Simulation summary

An ordered monolayer of the phosphonic acid C11H25O3P (R-PO(OH)2 → RPO3H* + H*, R = undecyl, H* on a surface anion) on (-111) face of bare monoclinic ZrO2 (molecules packed at 4.51 per nm², 2 to a cell) was studied in r2SCAN+rVV10 on rev-vdW-DF2 geometries (remark: not checked against measurements; a proton has passed between the heads, so the equation gives their average form), where its reaction energy per molecule (from the uncoated surface and the gas, negative if favourable) equals -3.62 eV.
Within rev-vdW-DF2//r2SCAN+rVV10, the reaction H* + H* → H2(g) (recombinative desorption) at two neighbouring rebonded atoms at a step's foot (Ge-H and Ge-H) on otherwise Cl-covered Si(001)-(2×1) with SB steps (rebonded) (4.73 nm² supercell) (remark: not checked against measurements; a state with two lone dangling bonds may have a lower, spin-polarized form; its electronic state is in doubt) is found to have a reaction energy (to the adsorbed products, before desorption) of 1.37 eV and a desorption energy of the gaseous product of 0.14 eV.
H3PO4 + Si(OH)3(OBF2) → P(O)(OH)2(OBF2) + Si(OH)4 (in water) (solutes in molecular (undissociated) form, 1 M in pure water, implicit solvation only) was studied in ωB97M-V/C-PCM//B3LYP-D4 (remark: checked against only a few measurements), where its Gibbs energy of reaction at 25 °C equals 21.6 kJ/mol.
The reaction Ru(tmm)(CO)3 → Ru(tmm)(CO)3* (between the inhibitors; Ru(tmm)(CO)3 = tricarbonyl(trimethylenemethane)ruthenium) at a full inhibitor layer of bis(dimethylamino)dimethylsilane (bound by SiMe2(NMe2)2 → SiC6H17N2* + ½ H2; 2.0 per nm²) on bare Mo(110) slab (surface cell area 1.54 nm²) was studied in optB88-vdW//r2SCAN+rVV10 (remark: not checked against measurements; the inhibitors move aside, over an unknown barrier), where its reaction energy (from the separated reactants to the adsorbed products) equals -3.22 eV.
Within scalar-relativistic MP2, the Kr–Zr pair (neutral atoms, isolated) (lowest potential curve found, separated-atom asymptote set to zero) (remark: not checked against measurements) is found to have an interaction energy (0.35 Å apart) of 6078.6 eV, an interaction energy (0.4 Å apart) of 4236.4 eV, an interaction energy (0.45 Å apart) of 3087.9 eV, an interaction energy (0.5 Å apart) of 2249.8 eV, an interaction energy (0.6 Å apart) of 1206.1 eV and an interaction energy (0.7 Å apart) of 708.1 eV.
Within DFT-PBEsol, polar orthorhombic (Pca21) Hf0.5Zr0.5O2 with Y on 6.25% of the cation sites and Ta on 6.25% of the cation sites ((001) film at +2% biaxial strain, one quasi-random Hf14Zr14Y2Ta2O64 cell, single domain, axis 1 the long one and 3 along the polarization as counted from fluorite) (remark: not checked against measurements) is found to have an elastic constant C11 of 234 GPa, an elastic constant C22 of 349 GPa, an elastic constant C33 of 335 GPa, an elastic constant C23 of 105 GPa, an elastic constant C13 of 68 GPa and an elastic constant C12 of 72 GPa.
Si nitride Si-N scission by HF (Si(NH2)3-NH2 cluster, aqueous phase) (with 3 extra explicit water molecules and 1 M etchant, via an associative route) was studied in ωB97M-V/SMD//B3LYP-D4 (remark: this method missed its lab check; the change with temperature is unreliable; ωB97M-V's Si-N barriers are far below those from measured etch rates), where its Gibbs energy barrier at 80 °C (largest rise from the reactants or any minimum reached first) equals 15.1 kJ/mol and its log10 of the Eyring rate per bond in s⁻¹ (80 °C, 1 mol/L of etchant) equals 10.6.
Within HSE06 on r2SCAN geometries, an O atom (bonded to 1 In and 3 Zn; 3.16 Å from the defect) at an O vacancy (charge 0; the missing O was bonded to 1 In and 3 Zn; nearest metals Zn at 1.8 Å, Zn at 1.8 Å, Zn at 1.8 Å, In at 2.2 Å and Zn at 3.1 Å) in amorphous indium-zinc oxide (1:3 In:Zn) (remark: such values missed their lab check; a learned potential made the glass; includes a lasting rearrangement of the glass; the sign means little, as η is near 1) is found to have a quadrupole coupling C_Q of ¹⁷O of 1.32 MHz.
surface-bound cyclo-CH(SiI3)CHCHCHCH on Si-terminated, (210)-oriented TiSi (unit cell with b < c < a) was studied in detailed balance with unit sticking on r2SCAN+rVV10//rev-vdW-DF2 (remark: the same calculation in rev-vdW-DF2 missed its lab check on binding energies), where its log10 of the desorption rate constant in s⁻¹ (200 °C) equals -3.1, its log10 of the desorption rate constant in s⁻¹ (300 °C) equals 0.6 and its log10 of the desorption rate constant in s⁻¹ (400 °C) equals 3.1.
the gas-phase reaction SnMe2F2 → SnMeF2 + Me was studied in a collision-limit estimate on ωB97M(2)//PBE0-D3(BJ) (remark: not checked against measurements), where its log10 of an upper bound on the high-pressure rate constant in s⁻¹ (200 °C) equals -14.0, its log10 of an upper bound on the high-pressure rate constant in s⁻¹ (300 °C) equals -8.3 and its log10 of an upper bound on the high-pressure rate constant in s⁻¹ (400 °C) equals -4.3.
An O atom (bonded to 3 In and 1 Ga; 3.91 Å from the defect) at an O vacancy (charge +2; the missing O was bonded to 2 In and 1 Ga; nearest metals Ga at 2.1 Å, In at 2.5 Å, In at 2.5 Å, Ga at 2.6 Å and Ga at 3.3 Å) in amorphous InGaZnO4 was studied in HSE06 on r2SCAN geometries (remark: such values missed their lab check; a learned potential made the glass), where its quadrupole coupling C_Q of ¹⁷O equals -1.63 MHz.
Within harmonic transition-state theory on RPBE//rev-vdW-DF2, the reaction Rh(EtCp)(cod)* + O* → Rh(cyclo[C(CHCH3)CHCHCHCH])(cod)* + OH* on Rh(111) (cod: 1,5-cyclooctadiene) (remark: the barrier may be too low, as DFT didn't follow the whole path) is found to have a log10 of the forward rate constant in s⁻¹ (200 °C, per site at unit coverages) of 2.0, a log10 of the forward rate constant in s⁻¹ (300 °C, per site at unit coverages) of 3.8, a log10 of the forward rate constant in s⁻¹ (400 °C, per site at unit coverages) of 5.2 and a log10 of the backward rate constant in s⁻¹ (300 °C, per site at unit coverages) of 2.1.
Within r2SCAN-D4//ωB97X-D3(BJ), the gas-phase reaction Ru(C2H5)Cp(CO)2 + Si(OH)(NH2)3 → Ru(OSi(NH2)3)(C2H5)(CO)2 + CpH (second reactant: a molecular model of a silanol on nitride; surface modeled: silicon nitride) (remark: not checked against measurements; the saddle lies below the separated products; another of the model's groups binds in the highest saddle, which may lie too low; part of the path wasn't followed, so the barrier may be higher) is found to have an activation enthalpy at 298 K (from separated reactants, singlet path) of 48.1 kJ/mol.
polar orthorhombic (Pca21) ZrO2 with Y on 6.25% of the cation sites and compensating vacancies on 1.56% of the O sites, with the dopants filling adjacent cation planes in turn, normal to the polar phase's c axis (stress-free, Zr30Y2O63 cell, uniform polarization reversal with oxygen crossing the cation planes, through Pbcm) was studied in DFT (LDA) (remark: the same calculation in r2SCAN+rVV10 missed its lab check; real films switch at far lower fields), where its intrinsic coercive field from the path's steepest slope (forward) equals 15.1 MV/cm and its intrinsic coercive field from the path's steepest slope (backward) equals 15.3 MV/cm.
Within r2SCAN+rVV10//rev-vdW-DF2, B-niobia (remark: not checked against measurements; has imaginary modes) is found to have a harmonic free energy of formation at 200 °C (from solid Nb and O2 gas at 1 bar) of -2.603 eV/atom, a harmonic free energy of formation at 300 °C (from solid Nb and O2 gas at 1 bar) of -2.538 eV/atom and a harmonic free energy of formation at 400 °C (from solid Nb and O2 gas at 1 bar) of -2.473 eV/atom.
Within LAK, Lu5Ni2In4 (Pbam) (r2SCAN structure, axes c < a < b) is found to have a mean Fermi velocity of 4.83 ×10⁵ m/s.